Compound & Symmetry & Theory & Remark & Formation energy [eV/atom] \\
\hline
Ni3Ag3O4 & R-3m & DFT-r2SCAN & - & -0.20 \\
CsLiHgF6 & P3m1 & PET-MAD-S 1.6 (machine-learned potential) & - & -1.91 \\
ScIn3N4 & P-43m & DFT-HSE06 & - & -0.37 \\
CsYO2 & P63/mmc & DFT-PBEsol & - & -2.74 \\
In4Ga2AlAsSb6 & Cm & PET-MAD-S 1.6 (machine-learned potential) & - & -0.25 \\
HgMg3S2Te2 & P3m1 & DFT (LDA) & doubtful: it includes the strain energy of another functional's geometry & -0.90 \\
In3Ga2As4P & R3m & DFT-HSE06 & doubtful: it includes the strain energy of another functional's geometry & -0.37 \\
Ag5Al & P-62m & DFT-HSE06 & doubtful: it includes the strain energy of another functional's geometry & -0.04 \\